First-principles data

formula & symmetry & system & method & ⟨d$_{NN}$⟩ [Å] & geometric slab thickness excluding atomic radii [Å] & shortest interatomic distance [Å] \\
\hline
θ-Al$_2$O$_3$ & C2/m & (100) slab, 11.5 Å film & DFT-PBEsol & 1.798 & 9.657 & 1.762 \\
W$_3$Mo$_2$Si$_{10}$ & Fmmm & (010) slab, 7.9 Å film & DFT-PBE & 2.547 & 6.362 & 2.531 \\